Q: What does PBEsol give for NiAl7 intermetallic (C2/m, monoclinic) (-2.25% biaxial strain in the (001) plane)?
A: The energy relative to the unstrained cell is 9.361 meV/atom and the mean in-plane stress, positive in tension is -4.684 GPa.

Task: estimate the SevenNet-l3i5 (machine-learned potential) result for MnFe3 intermetallic (P4/mmm, tetragonal) (+1% biaxial strain in the (110) plane) (remark: doubtful: it relaxed to a cell whose proportions differ from the given one's by over 8%).
Answer: energy relative to the unstrained cell 0.506 meV/atom and mean in-plane stress, positive in tension 0.676 GPa

Q: What does PBE give for SrAg2 (Imma) (+3% biaxial strain in the (001) plane) (remark: doubtful)?
A: The energy relative to the unstrained cell is 7.577 meV/atom.

Q: What does GFN1-xTB (tight binding) give for ordered Ge0.9Si0.1 (R3m, rhombohedral) (+0.75% shear strain between [1-100] and [0001])?
A: The energy relative to the unstrained cell is 0.130 meV/atom and the shear stress is 0.231 GPa.

Task: estimate the MACE-MPA-0 (machine-learned potential) result for tantalum tungsten carbide (TaWC) (C2/m, monoclinic) (-3.6% biaxial strain in the (001) plane, other dimensions held).
Answer: energy relative to the unstrained cell 96.69 meV/atom and mean in-plane stress, positive in tension -36.92 GPa

Task: estimate the Tersoff (force field) result for 19H-carborundum (+1% biaxial strain in the (10-10) plane).
Answer: energy relative to the unstrained cell 3.554 meV/atom and mean in-plane stress, positive in tension 5.544 GPa

Task: estimate the rigid-ion Morse (force field) result for rutile tin(IV) oxide (-3% uniaxial strain along [001]).
Answer: energy relative to the unstrained cell 12.40 meV/atom and uniaxial stress, positive in tension -11.17 GPa

Q: What does GFN1-xTB (tight binding) give for Al2As2GaP (Cm, monoclinic) (+3.6% uniaxial strain along [100])?
A: The energy relative to the unstrained cell is 8.766 meV/atom and the uniaxial stress, positive in tension is 3.492 GPa.

Task: estimate the PBE result for ordered Cd0.5Zn0.5O (Cm, monoclinic) (+1.5% biaxial strain in the (001) plane, other dimensions held) (remark: doubtful).
Answer: energy relative to the unstrained cell 4.067 meV/atom

Task: estimate the rigid-ion Morse (force field) result for chromium iron oxide (CrFeO3) (R-3, rhombohedral) (-2.4% uniaxial strain along [0001]).
Answer: energy relative to the unstrained cell 4.402 meV/atom and uniaxial stress, positive in tension -5.968 GPa

Task: estimate the PBEsol result for cadmium manganese sulfide (CdMn4S5) (R-3m, rhombohedral) (+1.5% biaxial strain in the (0001) plane, other dimensions held) (remark: doubtful).
Answer: energy relative to the unstrained cell 3.697 meV/atom

Task: estimate the PBEsol result for YRh3C (Pm-3m) (-1.5% uniaxial strain along [111]).
Answer: energy relative to the unstrained cell 2.317 meV/atom and uniaxial stress, positive in tension -3.449 GPa

Q: What does Tersoff (force field) give for beryllium monoxide (P4_2/mnm, tetragonal) (+2% biaxial strain in the (001) plane)?
A: The energy relative to the unstrained cell is 9.300 meV/atom and the mean in-plane stress, positive in tension is 8.640 GPa.

Q: What does PBE+D3(BJ) give for ordered W0.5Mo0.5S1.5Se0.5 (P3m1, trigonal) (-3% biaxial strain in the (0001) plane)?
A: The energy relative to the unstrained cell is 30.15 meV/atom and the mean in-plane stress, positive in tension is -9.289 GPa.

Q: What does rev-vdW-DF2 give for ordered W0.25Mo0.75Te2 (Pmm2, orthorhombic) (-1% biaxial strain in the (010) plane)?
A: The energy relative to the unstrained cell is 2.354 meV/atom and the mean in-plane stress, positive in tension is -1.501 GPa.

Q: What does PBEsol give for wurtzite BeSe (P63mc) (-1.5% biaxial strain in the (0001) plane)?
A: The energy relative to the unstrained cell is 4.856 meV/atom and the mean in-plane stress, positive in tension is -3.056 GPa.

Task: estimate the SevenNet-l3i5 (machine-learned potential) result for osmium rhodium boride (OsRh3B8) (Amm2, orthorhombic) (-0.8% biaxial strain in the (001) plane).
Answer: energy relative to the unstrained cell 1.643 meV/atom and mean in-plane stress, positive in tension -3.620 GPa

Task: estimate the PBEsol result for a sheet of W2Te3S (+3% biaxial strain in its plane).
Answer: energy relative to the unstrained cell 21.55 meV/atom and mean in-plane stress, positive in tension 3.376 N/m

Q: What does EAM (force field) give for CoAgCuAl (I-4m2) (-1% biaxial strain in the (001) plane)?
A: The energy relative to the unstrained cell is 1.072 meV/atom and the mean in-plane stress, positive in tension is -1.209 GPa.

Task: estimate the EAM (force field) result for TiMoCo4 intermetallic (P-6m2, hexagonal) (+2.4% shear strain between [0001] and [1-100]).
Answer: energy relative to the unstrained cell 1.076 meV/atom and shear stress 1.086 GPa

Q: What does PBE give for ilmenite-type lithium metatantalate (+3.6% shear strain between [11-20] and [0001])?
A: The energy relative to the unstrained cell is 0.673 meV/atom and the shear stress is 0.530 GPa.

Task: estimate the r2SCAN result for OSYb2 (P4/mmm, tetragonal) (+1% biaxial strain in the (001) plane).
Answer: energy relative to the unstrained cell 2.447 meV/atom and mean in-plane stress, positive in tension 2.162 GPa

Task: estimate the SevenNet-l3i5 (machine-learned potential) result for NiAuSn8 intermetallic (C222, orthorhombic) (-2% biaxial strain in the (001) plane).
Answer: energy relative to the unstrained cell 3.609 meV/atom and mean in-plane stress, positive in tension -1.204 GPa

Q: What does PET-MAD-S 1.6 (machine-learned potential) give for ordered Sn0.1Ge0.7Si0.2 (R3m, rhombohedral) (+1% biaxial strain in the (0001) plane)?
A: The energy relative to the unstrained cell is 1.952 meV/atom and the mean in-plane stress, positive in tension is 1.316 GPa.